First-principles data

r2SCAN+rVV10 run on lone Al ad-atom on Ir(100) (remark: this method missed its lab check on metal adatoms) finished: adsorption energy from the free atom (negative if bound) = -6.005 eV
r2SCAN+rVV10 run on lone P ad-atom on Rh(110) (remark: not checked against measurements; the slab's magnetism may be an artefact) finished: adsorption energy from the free atom (negative if bound) = -6.139 eV
r2SCAN+rVV10 run on a single Rh adatom on W(100) (remark: this method missed its lab check on metal adatoms; the program warned about an electronic state; the slab's magnetism may be an artefact) finished: adsorption energy from the free atom (negative if bound) = -6.530 eV
r2SCAN+rVV10 run on single In adatom on bare CoSi2(111), ending in a Si-Co-Si trilayer (remark: this method missed its lab check on metal adatoms) finished: adsorption energy from the free atom (negative if bound) = -3.468 eV